the aqueous equilibrium [Cu(NH3)(H2O)4]²⁺ ⇌ [Cu(NH3)(OH)(H2O)3]⁺ + H⁺
functional: r²SCAN-D4/SMD//B3LYP-D4 with no outer waters and a literature proton hydration energy
remark: the same calculation in ωB97M-V/SMD missed its lab check; the method's mean absolute error on like measurements is 4.0 log units
pKa at 25 °C: 4.1

the aqueous equilibrium [NbOF4(H2O)]⁻ ⇌ [NbOF4(OH)]²⁻ + H⁺
functional: r²SCAN-D4/SMD//B3LYP-D4 with 12 explicit outer waters
remark: the same calculation in ωB97M-V/SMD missed its lab check; the method's mean absolute error on like measurements is 2.6 log units
pKa at 25 °C: 4.6

aqueous equilibrium [Al(C2H7O7P2)(H2O)4]²⁺ + H2O ⇌ [Al(C2H6O7P2)(H2O)5]⁺ + H⁺, ligand, in any protonation state: 1-hydroxyethane-1,1-diphosphonate
functional: ωB97M-V/C-PCM//B3LYP-D4 with no outer waters and a literature proton hydration energy
remark: the same calculation in ωB97M-V/SMD missed its lab check
pKa at 25 °C: -4.4

protolytic equilibrium [SnCl(OH)₃(H₂O)₂] ⇌ [SnCl(OH)₄(H₂O)]⁻ + H⁺ in aqueous medium
functional: ωB97M-V/SMD//B3LYP-D4 with no outer waters and a literature proton hydration energy
remark: this method missed its lab check; the method's mean absolute error on like measurements is 4.1 log units
pKa at 25 °C: 3.3
standard Gibbs energy of reaction at 25 °C: 18.8 kJ/mol

the aqueous equilibrium [Ti(H2O)7]⁴⁺ ⇌ [Ti(OH)(H2O)5]³⁺ + H2O + H⁺
functional: r²SCAN-D4/SMD//B3LYP-D4 with no outer waters and a literature proton hydration energy
remark: the same calculation in ωB97M-V/SMD missed its lab check; the method's mean absolute error on like measurements is 4.0 log units
pKa at 25 °C: -23.1

acid dissociation [SnCl(H₂O)₃]⁺ ⇌ [SnCl(OH)(H₂O)₂] + H⁺ in water
functional: r²SCAN-D4/SMD//B3LYP-D4 with 12 explicit outer waters
remark: the same calculation in ωB97M-V/SMD missed its lab check; the method's mean absolute error on like measurements is 2.6 log units
pKa at 25 °C: 1.4

protolytic equilibrium [MoOCl(OH)₂(H₂O)₂] ⇌ [MoOCl(OH)₃(H₂O)]⁻ + H⁺ in aqueous medium
functional: PBE0-D3(BJ)/SMD//B3LYP-D4 with no outer waters and a literature proton hydration energy
remark: the same calculation in ωB97M-V/SMD missed its lab check; the method's mean absolute error on like measurements is 4.1 log units
pKa at 25 °C: 4.3